Computed values

harmonic transition-state theory on rev-vdW-DF2 gives the reaction Rh(acac)(cod)* → Rh(cod)* + acac* on Rh(100) (acac: acetylacetonate, cod: 1,5-cyclooctadiene) (remark: this method missed its lab check on barriers) a log10 of the forward rate constant in s⁻¹ (200 °C) of 7.5, a log10 of the forward rate constant in s⁻¹ (300 °C) of 8.6, a log10 of the forward rate constant in s⁻¹ (400 °C) of 9.3, a log10 of the backward rate constant in s⁻¹ (300 °C, per site at unit coverages) of 5.3 and a log10 of the reaction probability per collision from the gas (300 °C) of 0.0. harmonic transition-state theory on optB88-vdW//rev-vdW-DF2 gives *SiFCH$_{3}$ decomposition to *CH$_{3}$ + *SiF over the Ni/Si-terminated (010) facet of NiSi (lattice constants b < a < c) (remark: the same calculation in rev-vdW-DF2 missed its lab check on barriers) a log10 of the forward rate constant in s⁻¹ (200 °C) of 5.3, a log10 of the forward rate constant in s⁻¹ (300 °C) of 6.5, a log10 of the forward rate constant in s⁻¹ (400 °C) of 7.3 and a log10 of the backward rate constant in s⁻¹ (300 °C, per site at unit coverages) of 4.0. harmonic transition-state theory on r2SCAN+rVV10//rev-vdW-DF2 predicts that *CH$_{3}$C(CH$_{3}$)NCHCH → *CH$_{3}$CCH$_{3}$ + *CHCHN on the Al-terminated (100) facet of NiAl (remark: the same calculation in rev-vdW-DF2 missed its lab check on barriers) has a log10 of the forward rate constant in s⁻¹ (200 °C) of 5.1, a log10 of the forward rate constant in s⁻¹ (300 °C) of 6.5, a log10 of the forward rate constant in s⁻¹ (400 °C) of 7.5 and a log10 of the backward rate constant in s⁻¹ (300 °C, per site at unit coverages) of -1.0. harmonic transition-state theory on rev-vdW-DF2 gives dissociation of adsorbed Ta(N(CH$_{3}$)$_{2}$)4(NH$_{3}$) into adsorbed Ta(N(CH$_{3}$)$_{2}$)3(NH$_{3}$) and adsorbed N(CH$_{3}$)$_{2}$ on N-terminated ε-TaN(10$\bar{1}$1) (remark: this method missed its lab check on barriers) a log10 of the forward rate constant in s⁻¹ (200 °C) of 10.7, a log10 of the forward rate constant in s⁻¹ (300 °C) of 11.3, a log10 of the forward rate constant in s⁻¹ (400 °C) of 11.7 and a log10 of the backward rate constant in s⁻¹ (300 °C, per site at unit coverages) of -9.3.